Calculated properties

Within r2SCAN on HSE06 geometries, the V_C–Al_C center in carbon (Fd-3m) (charge -2, spin 1/2, about C2h symmetry, nucleus: C with 4 C at 1.52 to 1.55 Å, 1.52 Å from the atom with the most spin, mean of 4 alike) is found to have a net unpaired spin inside the atomic Voronoi polyhedron of -0.002 electrons.

Within r2SCAN on HSE06 geometries, the O_i–Sc_Si center in 4H-carborundum (4H polytype, charge +1, spin 1, on the quasi-cubic site of Si, about C1 symmetry, nucleus: Si with 4 C at 1.85 to 1.88 Å, 3.76 Å from the atom with the most spin) (remark: the ground state is unsure) is found to have a net unpaired spin inside the atomic Voronoi polyhedron of -0.003 electrons.

The Nb_Sn–Ga_Sn center in rutile tin(IV) oxide (charge +1, spin 1/2, about Cs symmetry, nucleus: Sn with 6 O at 2.05 to 2.09 Å, 4.72 Å from the atom with the most spin, mean of 2 alike) was studied in DFT-HSE06, where its net unpaired spin inside the atomic Voronoi polyhedron equals 0.000 electrons and its d-projected spin magnetization within the atom's PAW sphere equals 0.001 electrons.

Mn on Hf's site in HfZrO4 (Pc) (polar orthorhombic phase, Hf and Zr in alternate (001) planes, charge +1, spin 2, about C1 symmetry, nucleus: Hf with 7 O at 2.02 to 2.35 Å, 3.32 Å from the atom with the most spin) was studied in DFT-HSE06 (remark: a state with opposed spins is lower; the ground state is unsure), where its net unpaired spin inside the atomic Voronoi polyhedron equals 0.002 electrons and its d-projected spin magnetization within the atom's PAW sphere equals 0.002 electrons.

The Hf_Zr–C_O center in m-zirconium(IV) oxide (charge +1, spin 1/2, on the O site with 3 Zr at a mean 2.09 Å, about C1 symmetry, nucleus: Hf with 6 O at 2.08 to 2.27 Å and 1 C at 2.22 Å, part of the defect, 2.22 Å from the atom with the most spin) was studied in DD-PBE0 on HSE06 geometries, where its net unpaired spin inside the atomic Voronoi polyhedron equals 0.016 electrons.

Within DFT-HSE06, the V_O–Nb_Hf center in monoclinic hafnium(IV) oxide (P21/c) (charge 0, spin 1/2, on the O site with 4 Hf at a mean 2.20 Å, about C1 symmetry, nucleus: Hf with 7 O at 2.04 to 2.24 Å, 3.56 Å from the atom with the most spin) is found to have a net unpaired spin inside the atomic Voronoi polyhedron of 0.002 electrons and a d-projected spin magnetization within the atom's PAW sphere of 0.002 electrons.

The Cu_i–Hf_Si center in α-quartz silicon(IV) oxide (P3221) (charge 0, spin 1/2, about C1 symmetry, nucleus: Si with 4 O at 1.59 to 1.62 Å, 4.72 Å from the atom with the most spin) was studied in DFT-HSE06 (remark: this charge is never the stable one), where its net unpaired spin inside the atomic Voronoi polyhedron equals 0.002 electrons, its Ns↑ − Ns↓ in the atom's PAW sphere equals 0.001 electrons and its p-orbital spin population in the atom's PAW sphere equals 0.001 electrons.

Within PBEsol on HSE06 geometries, Mg on Al's site next to Si on Al's site in θ-Al2O3 (C2/m) (charge +1, spin 1/2, on the Al site with 4 O at a mean 1.77 Å and the Al site with 6 O at a mean 1.93 Å, about C1 symmetry, nucleus: Si with 4 O at 1.62 to 1.67 Å, part of the defect, 4.38 Å from the atom with the most spin) (remark: HSE06, which gave the structure, may spread the hole too far) is found to have a net unpaired spin inside the atomic Voronoi polyhedron of 0.000 electrons.

A Sc_Si center in β-trisilicon tetranitride (charge 0, spin 1/2, about Cs symmetry, nucleus: Sc with 4 N at 1.97 to 2.06 Å, part of the defect, 2.06 Å from the atom with the most spin) was studied in DFT-HSE06, where its net unpaired spin inside the atomic Voronoi polyhedron equals -0.006 electrons, its Ns↑ − Ns↓ in the atom's PAW sphere equals -0.002 electrons, its p-orbital spin population in the atom's PAW sphere equals 0.001 electrons and its d-projected spin magnetization within the atom's PAW sphere equals -0.009 electrons.

Within DD-PBE0 on HSE06 geometries, Pd on Ga's site in wurtzite GaN (P63mc) (charge +1, spin 1, about C3v symmetry, nucleus: Pd with 4 N at 1.97 to 2.06 Å, part of the defect and with the most spin) is found to have a net unpaired spin inside the atomic Voronoi polyhedron of 0.797 electrons.

Within r2SCAN on HSE06 geometries, a Ta_Ga center in zinc-blende gallium monophosphide (charge 0, spin 1, about Td symmetry, nucleus: Ta with 4 P at 2.42 to 2.43 Å, part of the defect and with the most spin) is found to have a net unpaired spin inside the atomic Voronoi polyhedron of 1.321 electrons.

Within DD-PBE0 on HSE06 geometries, the V_O–Ti_Hf center in hafnon (hafnium(IV) silicate) (charge -2, spin 1, about Cs symmetry, nucleus: Si with 3 O at 1.69 to 1.70 Å, 2.85 Å from the atom with the most spin) is found to have a net unpaired spin inside the atomic Voronoi polyhedron of 0.044 electrons.

Within DFT-HSE06, the S_N–B_Al center in wurtzite aluminium nitride (charge 0, spin 1/2, about Cs symmetry, nucleus: Al with 4 N at 1.90 to 1.93 Å, 3.12 Å from the atom with the most spin, mean of 2 alike) (remark: this charge is never the stable one) is found to have a net unpaired spin inside the atomic Voronoi polyhedron of 0.016 electrons, a Ns↑ − Ns↓ in the atom's PAW sphere of 0.003 electrons, a p-orbital spin population in the atom's PAW sphere of 0.004 electrons and a d-projected spin magnetization within the atom's PAW sphere of 0.002 electrons.

A Mn_La center in hexagonal lanthanum sesquioxide (P-3m1) (charge +2, spin 1, about C3v symmetry, nucleus: La with 7 O at 2.32 to 2.85 Å, 3.43 Å from the atom with the most spin, mean of 3 alike) was studied in DFT-HSE06, where its net unpaired spin inside the atomic Voronoi polyhedron equals 0.003 electrons, its Ns↑ − Ns↓ in the atom's PAW sphere equals 0.001 electrons, its p-orbital spin population in the atom's PAW sphere equals 0.002 electrons and its d-projected spin magnetization within the atom's PAW sphere equals 0.001 electrons.

Within r2SCAN on HSE06 geometries, a Pd_Ga center in β-gallium sesquioxide (C2/m) (charge -1, spin 1, on the Ga site with 6 O at a mean 2.00 Å, about Cs symmetry, nucleus: Pd with 6 O at 2.12 to 2.24 Å, part of the defect and with the most spin) is found to have a net unpaired spin inside the atomic Voronoi polyhedron of 1.379 electrons.

Vanadium at the B position in c-boron nitride (charge -1, spin 3/2, about C3v symmetry, nucleus: V with 4 N at 1.85 to 1.86 Å, part of the defect and with the most spin) was studied in PBEsol on HSE06 geometries, where its net unpaired spin inside the atomic Voronoi polyhedron equals 1.998 electrons.

A Zr_Ga center in ZB gallium monoarsenide (charge 0, spin 1/2, about D2 symmetry, nucleus: Ga with 4 As at 2.44 to 2.46 Å, 4.05 Å from the atom with the most spin, mean of 4 alike) was studied in DD-PBE0 on HSE06 geometries, where its net unpaired spin inside the atomic Voronoi polyhedron equals 0.013 electrons.

The O_N–B_Si center in sinoite (disilicon dinitride oxide) (charge -1, spin 1/2, about C1 symmetry, nucleus: Si with 1 O at 1.61 Å and 3 N at 1.73 to 1.74 Å, 2.74 Å from the atom with the most spin) was studied in DD-PBE0 on HSE06 geometries (remark: this charge is never the stable one), where its net unpaired spin inside the atomic Voronoi polyhedron equals 0.003 electrons.

Within DD-PBE0 on HSE06 geometries, the F_i–S_Si center in elemental silicon-I (charge 0, spin 1/2, about Cs symmetry, nucleus: Si with 4 Si at 2.36 to 2.37 Å, 8.06 Å from the atom with the most spin) (remark: probably depends on the cell's size; sensitive to the k-mesh) is found to have a net unpaired spin inside the atomic Voronoi polyhedron of 0.006 electrons.

A Ni_Si center in zinc-blende SiGe (an ordered alloy, charge +1, spin 1/2, about C3v symmetry, nucleus: Ge with 1 Ni at 2.34 Å and 3 Si at 2.39 to 2.43 Å, 2.34 Å from the atom with the most spin, mean of 3 alike) was studied in r2SCAN on HSE06 geometries (remark: sensitive to the k-mesh), where its net unpaired spin inside the atomic Voronoi polyhedron equals 0.025 electrons.

The Al_Zn–Ag_Zn center in wurtzite zinc monoxide (P63mc) (charge +1, spin 1/2, about C1 symmetry, nucleus: Ag with 4 O at 2.10 to 2.40 Å, part of the defect and with the most spin) was studied in r2SCAN on HSE06 geometries, where its net unpaired spin inside the atomic Voronoi polyhedron equals 0.347 electrons.

The H_i–F_O center in cubic yttrium sesquioxide (Ia-3) (charge -1, spin 1/2, about C1 symmetry, nucleus: Y with 6 O at 2.25 to 2.38 Å, 3.75 Å from the atom with the most spin) was studied in r2SCAN on HSE06 geometries, where its net unpaired spin inside the atomic Voronoi polyhedron equals 0.125 electrons.

W on Ga's site in InGaZnO4 (P2/m) (Ga and Zn ordered in rows, charge +1, spin 1, about Cs symmetry, nucleus: Ga with 5 O at 1.86 to 2.17 Å, 3.36 Å from the atom with the most spin, mean of 2 alike) was studied in r2SCAN on HSE06 geometries, where its net unpaired spin inside the atomic Voronoi polyhedron equals 0.004 electrons.